DFT results

trigonal RbPtO₆Cl (P312), -0.5% strain applied along the [0001] axis by AM05 => calculated energy gap 1.70 eV
hexagonal Zr₃Ga (P6₃/mmc) by r²SCAN => enthalpy of formation -0.34 eV per atom
Ca3CuAg2 (P4/mmm) by r²SCAN => volumetric mass density 4.609 g cm⁻³, average nearest-neighbour interatomic distance 3.132 Å, cell length a 3.624 Å, unit-cell parameter c 10.96 Å, mean distance between the copper site and the 8 closest atoms 3.091 Å
tetragonal Pb₅SSe₃Te (I4mm), -2.25% strain applied along the [001] axis by HSE (remark: without LO-TO splitting) => highest phonon wavenumber at q = 0 (without LO–TO splitting) 199 cm^-1
monoclinic La₂Y₃Ta₂O₁₂ (C2/m) by GGA-PBEsol => volume per atom 14.0 A^3/atom
rhombohedral Ga₇P₆Sb (R3m) by SevenNet-l3i5 (machine-learned potential) => lowest zone-center optical phonon frequency (negative if imaginary) 33.94 cm^-1
rhombohedral Sc₂Ti₃Ir (R3̄m) by GGA-PBEsol => calculated energy gap 0.00 eV
hexagonal SrAu₃Ag₂ (P6/mmm) by OFR2 => volume per atom 20.8 A^3/atom